According to DFT-r2SCAN, MgZr4Au5 [P4/mmm] has a worst-axis ρ0λ of 14.2 ×10⁻¹⁶ Ω m² and a spin polarization of the current of 3 %.
According to r²SCAN+rVV10, C21H16ClNO [P-1] has a mean Bader charge on carbon atoms of 0.06 e, a mean Bader charge on hydrogen atoms of 0.09 e, a mean Bader charge on oxygen atoms of -1.20 e, a mean Bader charge on nitrogen atoms of -1.35 e and a mean Bader charge on chlorine atoms of -0.25 e.